Simulation summary

| crystal | symmetry | functional | B–O nearest-neighbor distance [Å] | Te–O nearest-neighbor distance [Å] | Mg–O nearest-neighbor distance [Å] | Ba–O nearest-neighbor distance [Å] |
|---|---|---|---|---|---|---|
| orthorhombic B2 Ba2 Mg2 O10 Te1 | Cmce | r²SCAN | 1.36 | 1.91 | 2.09 | 2.64 |